With PET-MAD-S 1.6+D3(BJ) (machine-learned potential), we obtain for BiInSe2Te (#160) an atomic volume of 28.9 A^3/atom.